monoclinic In$_{2}$GeTe$_{6}$ in C2/c, monoclinic; SevenNet-0 (machine-learned potential) (remark: without LO-TO splitting); highest-frequency Γ mode without LO–TO splitting 194 cm⁻¹
rhombohedral CaPd$_{2}$NiGa$_{4}$ in R-3m, rhombohedral; GGA-PBEsol; lowest Γ-point phonon frequency excluding acoustic modes (imaginary reported as negative) 60.93 cm⁻¹